film of SiO2 on (001) Si0.75Ge0.25 fully strained to Si, Ge atom (bonded to 3 Si at 2.39 to 2.47 Å; 2.0 Å from the defect's centre; 6.6 Å into the Si0.75Ge0.25 from the interface) at a Ge vacancy (charge -1; spin moment 1 μB; 7.7 Å into the Si0.75Ge0.25 from the interface) in a stack
functional: PBEsol ΔSCF on HSE06 geometries
remark: atoms' shifts narrowly missed their lab check; one small model of the interface; the alloy is an ordered stand-in
Ge 2p chemical shift due to initial-state effects, relative to the same atom in the defect-free system: -0.54 eV
core-hole screening contribution to the Ge 2p shift with respect to the same atom in the absence of the defect: -0.17 eV